Calculated properties

FeInPb in Ima2 was studied in DFT-PBEsol, where its average DOS within approximately ±0.2 eV of the Fermi level equals 0.868 states/eV per atom, its spin polarization ratio near the Fermi energy equals -49.59 % and its maximum spin magnetic moment on a single atom equals 2.189 μB.
TaCu in R-3m, No. 166 was studied in DFT-PBEsol, where its average DOS within approximately ±0.2 eV of the Fermi level equals 0.765 states/eV per atom, its average Fermi velocity equals 5.402 10⁵ m/s and its energy relative to the CsCl-type phase equals 81.86 meV/atom.